We ran GGA-PBEsol on ZrTaSi2 (P21/m) and found that its formation energy from the elements is -0.74 eV per atom.
When WReS2Se2 (P-6m2) is calculated with DFT-LDA, the formation energy from the elements is -0.53 eV per atom.
We ran DFT-LDA on ScAl5N6 (P3m1) (remark: doubtful: it includes the strain energy of another functional's geometry) and found that its formation energy from the elements is -1.92 eV per atom.
We ran MACE-MPA-0 (machine-learned potential) on Sr2TiSnO6 (P4/mmm) and found that its formation energy from the elements is -2.81 eV per atom.
When K5Sr2As3 (I4/mmm) is calculated with rSCAN (remark: doubtful: it includes the strain energy of another functional's geometry), the formation energy from the elements is -0.72 eV per atom.
When Ru2Co3Ni3 (P-4m2) is calculated with MS2 (remark: doubtful: it includes the strain energy of another functional's geometry), the formation energy from the elements is 0.09 eV per atom.
We ran MACE-MPA-0+D3(BJ) (machine-learned potential) on Y2Sc3N5 (C2/m) and found that its formation energy from the elements is -1.97 eV per atom.
We ran WC on spinel ZnAl2Se4 (remark: doubtful: it includes the strain energy of another functional's geometry) and found that its formation energy from the elements is -0.84 eV per atom.
Experimentally, ZrTiO4 (Pbcn) has a formation enthalpy of -2024.1 kJ/mol (298 K). We ran GGA-PBEsol on ordered Zr0.5Ti0.5O2 (Pnc2) and found that its formation energy from the elements is -3.31 eV per atom.
We ran r2SCAN meta-GGA on ZrPtGeSi (Pm) (remark: doubtful: it includes the strain energy of another functional's geometry) and found that its formation energy from the elements is -0.54 eV per atom.
We ran PET-MAD-S 1.6 (machine-learned potential) on PdCuAl2 (P-3m1) and found that its formation energy from the elements is -0.30 eV per atom.
When Heusler Ni2MnSb (Fm-3m) is calculated with GGA-PBE, the formation energy from the elements is -0.10 eV per atom.
When Mn2AlO3F (Pnma) is calculated with PBE+U, the formation energy from the elements is -2.52 eV per atom.
We ran PBE+D3(BJ) on TaReS4 (P-6m2) and found that its formation energy from the elements is -0.79 eV per atom.
When WVO4 (Cmmm) is calculated with AM05 (remark: doubtful: it includes the strain energy of another functional's geometry), the formation energy from the elements is -2.10 eV per atom.
We ran GGA-PBE on GaIn2P3 (I-4m2) and found that its formation energy from the elements is -0.28 eV per atom.